| Crystal | Symmetry | System | Method | Remark | Lattice thermal conductivity at room temperature for a defect concentration of 1 × 10²¹ cm⁻³ [W/(m·K)] |
|---|---|---|---|---|---|
| 3C-SiC | F-43m | interstitial P, charge +1, no free-carrier scattering | PBEsol (partly with r2SCAN force constants) + T-matrix and Boltzmann transport | the same calculation in r2SCAN missed its lab check on dopants that give free carriers; the defect's scattering is probably a little low; may not be converged in the phonon mesh; rough, as it's largely extrapolated to long waves; from a small supercell, whose images affect the defect strongly | 65.2 |